Calculated properties

## V3W13 (Amm2, #38)
r2SCAN results
imaginary part of the interband dielectric function at 3 eV: 21
imaginary part of the interband dielectric function at 5 eV: 22

## CsGe3O9Ta (P-6c2, #188)
r2SCAN results
mean Bader atomic volume of cesium: 35.8 Å³
mean Bader atomic volume of germanium: 7.9 Å³
mean Bader atomic volume of tantalum: 8.9 Å³
mean Bader atomic volume of oxygen: 16.8 Å³

## CaGa2LaZn2 (P-3m1, #164)
r2SCAN results
N_3d(EF) of Ca in states/(eV·Ca atom): 0.31
N_5d(EF) of La in states/(eV·La atom): 0.93
N_4f(EF) of La in states/(eV·La atom): 0.077
N_3d(EF) of Zn in states/(eV·Zn atom): 0.013
N_4s(EF) of Ga in states/(eV·Ga atom): 0.009
N_4p(EF) of Ga in states/(eV·Ga atom): 0.54

## PdCu2 (C2/m)
r2SCAN results
400–700 nm absorption cross section per volume of a sphere in water in the small-particle limit: 20 μm²/μm³
700–1350 nm absorption cross section per volume of a sphere in water in the small-particle limit: 5.0 μm²/μm³

## FrHfKO3 (Cmcm, #63)
r2SCAN results
occupation n_3p per K atom: 6.0
occupied K 3p band centre relative to the VBM: -11.93 eV
occupation n_5d per Hf atom: 1.9
occupied Hf 5d band centre relative to the VBM: -2.17 eV
occupation n_2p per O atom: 5.1
occupied O 2p band centre relative to the VBM: -1.35 eV

## Co2FeMn (Imm2, #44)
r2SCAN results
Vzz at the Mn nucleus: 0.44 ×10²¹ V/m²
asymmetry parameter of the electric field gradient at Mn: 0.45
magnitude of the Mn quadrupole coupling constant: 3.51 MHz
Mn NQR frequency ν_NQR (highest line): 1.02 MHz
Vzz at the Fe nucleus: -0.52 ×10²¹ V/m²
asymmetry parameter of the electric field gradient at Fe: 0.59

## Ca2MgBi2 (Cmc21)
GW (G₀W₀@r2SCAN) results
calculated band gap: 1.1 eV

## La2Pd3PtZn4 (P-4m2, #115)
r2SCAN results
Vzz at the La nucleus: -1.55 ×10²¹ V/m²
asymmetry parameter of the electric field gradient at La: 0.46
magnitude of the La quadrupole coupling constant: 7.74 MHz
La NQR frequency ν_NQR (highest line): 1.62 MHz

## CrK2Se3 (C2/c, #15)
r2SCAN+rVV10 results
energy above the hull (EAH): 88 meV atom⁻¹
cohesive energy (E_coh): 3.32 eV/atom
mass per unit volume: 3.60 g/cm³

## CuSbSr (P-6m2, #187)
r2SCAN+rVV10 results
plasma energy ħω_p: 1.94 eV
square root of the mean-square Fermi velocity: 4.26 ×10⁵ m/s
ρ0λ product: 62.6 ×10⁻¹⁶ Ω m²
lowest plasma frequency ωp: 1.45 eV
maximum Drude plasma frequency: 2.14 eV
ρ0λ along the best axis: 56.6 ×10⁻¹⁶ Ω m²

## Al5Ba5P (P-6m2, #187)
r2SCAN results
400–700 nm absorption cross section per volume of a sphere in water in the small-particle limit: 16 μm²/μm³
700–1350 nm absorption cross section per volume of a sphere in water in the small-particle limit: 4.1 μm²/μm³

## cubic O3PbV
r2SCAN results
molecular-field ordering temperature: 665 K
Curie–Weiss temperature: 665 K
spin wave (SW) bandwidth WSW: 775 meV

## FH3KO4P (P2_1/c, #14)
HSE06 results
calculated min. direct gap: 7.79 eV
calculated band gap with SOC: 7.79 eV

## CuGeNb (Pnma, #62)
r2SCAN results
mean Bader atomic volume of niobium: 15.0 Å³
mean Bader atomic volume of copper: 12.6 Å³
mean Bader atomic volume of germanium: 16.5 Å³

## As2GdO2PrZn2 (P4mm, #99)
r2SCAN results
electron band mass: 0.27 m_e

## AuCsSe3Th (Cmcm, #63)
r2SCAN+rVV10 results
calculated min. direct gap: 2.07 eV
calculated band gap with SOC: 2.01 eV